Q: What does WC give for YCd2Ga2 (I4/mmm) (remark: doubtful: it includes the strain energy of another functional's geometry)?
A: The heat of formation is -0.22 eV per atom.

Task: estimate the MN15-L result for Mo3Co3Ru2 (Pmm2).
Answer: spin polarization near the Fermi level -45.18 % and largest on-site spin moment 2.183 Bohr magnetons

Q: What does DFT-PBEsol give for La2STeH2 (P-3m1) (+2% uniaxial strain parallel to [1-100])?
A: The volume is 19.7 A^3/atom.

Task: estimate the revTPSS result for Mg2Ni (Fm-3m).
Answer: density of states within about 0.2 eV of the Fermi energy 0.391 states/eV per atom and mean Fermi speed 7.623 10⁵ m/s

Task: estimate the PET-OMat-S (machine-learned potential) result for MoCu3Te4 (P-43m).
Answer: heat of formation -0.13 eV per atom

Q: What does DFT (r2SCAN) give for Nb2MnSe4 (C2/m) (ferromagnetic (110) planes stacked antiferromagnetically)?
A: The density of states within about 0.4 eV of the Fermi energy is 0.373 states/eV per atom and the largest on-site spin moment is 4.121 Bohr magnetons.

Task: estimate the hybrid DFT (HSE06) result for Zr2TiPd2Si3 (Cmc2_1).
Answer: density of states within about 0.4 eV of the Fermi energy 0.345 states/eV per atom

Q: What does hybrid DFT (HSE06) give for LiFeBr2I2 (C2) (+1.5% (001) biaxial strain, out-of-plane dimension fixed)?
A: The avg. NN distance rNN is 2.458 angstrom, the smallest first-neighbour distance of iodine is 2.553 angstrom and the distance from iodine to the furthest atom in its first coordination sphere is 2.826 angstrom.

Task: estimate the rMS-RPBEl result for HfSTe (P2/m) (remark: doubtful: it includes the strain energy of another functional's geometry).
Answer: heat of formation -1.15 eV per atom

Q: What does BEEF-vdW give for Ga3B2As4Sb (Cm) (remark: doubtful: it includes the strain energy of another functional's geometry)?
A: The heat of formation is -0.03 eV per atom.

Task: estimate the evGW0@r2SCAN result for ScBN2 (P3m1).
Answer: calculated minimum direct band gap 3.282 eV

Task: estimate the PET-OMat-S (machine-learned potential) result for Co5Fe3 (Pmmm).
Answer: bulk modulus B0 173 GPa

Q: What does r2SCAN0 give for tristrontium tungstate (C2/m) (under biaxial strain of -1% in the (010) plane)?
A: The calculated band-gap energy is 5.51 eV.

Task: estimate the DFT (r2SCAN) result for MgSc2Se2Te2 (C2).
Answer: Debye temperature ΘD from the average sound velocity 156.3 K

Q: What does BEEF-vdW give for CoTi2Se4 (C2/m) (remark: doubtful)?
A: The volume is 19.1 A^3/atom.

Task: estimate the EAM (force field) result for FePt3Co12 (P4/mmm).
Answer: Voigt–Reuss–Hill shear modulus 52.99 GPa, Young's modulus (Voigt–Reuss–Hill average) 145.0 GPa, elastic tensor component C11 222.3 GPa, elastic tensor component C12 163.4 GPa, elastic tensor component C13 169.5 GPa and elastic tensor component C33 204.8 GPa